Relaxed structures from a DFT study of EtOH adsorbed on GaN(0001), with three F for every four top Ga atoms

They can include metastable forms and reference structures, such as a clean host or a free molecule. Learned potentials proposed many of the starting structures, and made any amorphous part.

A slab (F9Ga48H9N48), relaxed in r2SCAN+rVV10 with the first 57 atoms held:
114
Lattice="11.0056 0 0 -5.5028 9.5311 0 0 0 28" pbc="T T F"
H 1.827 0.012 5
H -0.903 1.589 5
H 1.827 3.165 5
H 7.33 3.189 5
H 4.599 4.766 5
H 7.33 6.342 5
H 1.827 6.366 5
H -0.903 7.943 5
H 1.827 9.519 5
N 7.339 0.003 6.02
N 4.586 1.589 5.953
N 10.085 1.589 6.02
N 1.836 3.18 6.02
N 7.339 3.174 6.02
N -0.917 4.766 5.953
N 4.582 4.766 6.02
N -3.667 6.357 6.02
N 1.836 6.351 6.02
N -0.921 7.943 6.02
N 4.586 7.943 5.953
N -3.667 9.528 6.02
Ga 3.708 0.068 6.603
Ga 0.917 1.589 6.64
Ga 6.341 1.589 6.603
Ga 3.708 3.109 6.603
Ga -1.795 3.245 6.603
Ga 0.839 4.766 6.603
Ga 6.42 4.766 6.64
Ga -1.795 6.286 6.603
Ga 3.708 6.422 6.603
Ga 0.917 7.943 6.64
Ga 6.341 7.943 6.603
Ga 3.708 9.463 6.603
N 3.668 0 8.559
N 9.171 0 8.559
N 0.917 1.589 8.559
N 6.42 1.589 8.559
N -1.834 3.177 8.559
N 3.668 3.177 8.559
N 0.917 4.766 8.559
N 6.42 4.766 8.559
N -1.834 6.354 8.559
N 3.668 6.354 8.559
N -4.586 7.943 8.559
N 0.917 7.943 8.559
Ga 1.834 0 9.197
Ga 7.337 0 9.197
Ga -0.917 1.589 9.197
Ga 4.586 1.589 9.197
Ga 1.834 3.177 9.197
Ga 7.337 3.177 9.197
Ga -0.917 4.766 9.197
Ga 4.586 4.766 9.197
Ga -3.668 6.354 9.197
Ga 1.834 6.354 9.197
Ga -0.917 7.943 9.197
Ga 4.586 7.943 9.197
N 1.833 0.015 11.149
N 4.591 1.582 11.111
N 1.825 3.174 11.111
N 7.326 3.172 11.148
N -0.945 4.752 11.144
N 4.592 4.773 11.111
N -3.669 6.384 11.143
N 1.845 6.351 11.148
N -0.888 7.926 11.143
N 10.076 1.599 11.16
N 4.602 7.951 11.162
N 1.832 9.51 11.159
Ga 3.669 3.177 11.709
Ga 0.898 4.754 11.747
Ga -1.813 9.522 11.748
Ga 9.171 0 11.821
Ga 0.909 1.609 11.793
Ga 6.406 1.57 11.786
Ga 9.145 3.176 11.839
Ga 6.419 4.788 11.754
Ga -1.835 6.354 11.802
Ga 3.692 6.351 11.786
Ga 0.933 7.919 11.847
Ga -4.574 7.969 11.841
N 3.668 3.178 13.603
N 6.37 1.547 13.736
N 0.909 1.653 13.744
N 0.869 4.721 13.662
N 6.407 4.83 13.669
N 3.732 6.329 13.737
N -1.835 6.355 13.732
N -1.767 9.512 13.662
N 9.171 0.001 13.76
N 9.073 3.175 13.845
N -4.537 8.033 13.848
N 0.97 7.856 13.853
Ga 1.943 0.138 14.301
Ga 4.514 1.626 14.346
Ga 1.902 3.225 14.341
Ga 7.169 3.195 14.293
Ga 4.593 4.683 14.344
Ga 1.905 6.195 14.301
Ga 10.07 1.59 14.424
Ga -0.944 4.77 14.393
Ga -3.65 6.379 14.4
Ga -0.907 7.916 14.398
Ga 4.597 7.959 14.422
Ga 1.843 9.514 14.425
F 2.899 1.527 15.591
F 5.472 3.319 15.588
F 2.631 4.675 15.59
F 7.218 0.31 16.143
F -0.61 1.53 16.145
F -0.528 4.927 16.093
F 7.257 5.958 16.102
F 4.35 7.704 16.14
F -1.27 8.202 16.094
